transition-state theory on HSE06-D3(BJ)//r2SCAN+rVV10 gives the reaction O-H* + MoO2Cl2 → O-MoO2Cl* + HCl at a full inhibitor layer of acetic acid (bound by AcOH + OH* → C2H3O2* + H2O; 3.4 per nm²), less one molecule per cell, on a-SiO2 (4.1 OH/nm²) (surface cell area 1.45 nm², p = 10 Pa) (remark: not checked against measurements; an unconfirmed saddle; one patch of a glass that a learned potential made; the slab has a lower form; with estimated vibrations) an Arrhenius activation energy of the surface reaction starting from the adsorbed state at 400 °C of 0.81 eV, a log10[k(400 °C)/s⁻¹] for the adsorbed precursor state reacting of 7.1, a base-10 logarithm of the reverse rate coefficient in s⁻¹ at 400 °C of 10.4 and a log10 of the reactive sticking probability at 400 °C of -4.1. transition-state theory on ωB97M-V//r2SCAN+rVV10 gives the reaction O-H* + HfI4 → O-HfI3* + HI at a full inhibitor layer of trimethoxy(propyl)silane (bound by Si(nPr)(OMe)3 + H* → SiC5H13O2* + CH4O; 2.5 per nm²) on amorphous HfO2 with 6.7 OH per nm² (1.19 nm² cell, gas at 10 Pa) (remark: not checked against measurements; an unconfirmed saddle; one patch of a glass that a learned potential made; with estimated vibrations) an Arrhenius activation energy of the surface reaction starting from the adsorbed state at 250 °C of 0.20 eV, a log10[k(250 °C)/s⁻¹] for the adsorbed precursor state reacting of 10.3, a base-10 logarithm of the reverse rate coefficient in s⁻¹ at 250 °C of 3.6 and a log10 of the reactive sticking probability at 250 °C of -2.2.